crystal & space group & functional & result & experiment \\
\hline
Ir2Pd2S5 & Pc & r2SCAN+rVV10 & magnetic moment 0.00 μB/atom & - \\
V2TaO6 & Pc & r2SCAN+U & density 6.57 g/cm³; energy above competing phases 6 meV/atom & - \\
V2CrO5 & Cc & r2SCAN+U & volume 10.2 Å³/atom & - \\
Ag3Mg3Sc4 & P4/mmm & r2SCAN meta-GGA & magnetic moment 0.00 μB/atom & - \\
Mn2O3 & R-3 & r2SCAN+U & calculated band gap 1.40 eV & Mn2O3 (ζ, perovskite, P-1): band gap 0.45 eV (direct) \\
Be5CaP4 & P6_3mc & r2SCAN meta-GGA & magnetic moment 0.00 μB/atom & - \\
Au5BO4 & P-1 & r2SCAN meta-GGA & density 11.95 g/cm³; states at Fermi level 0.12 per eV per atom & - \\
PtMn5As2 & P2_1/m & r2SCAN+rVV10 & volume 15.4 Å³/atom & - \\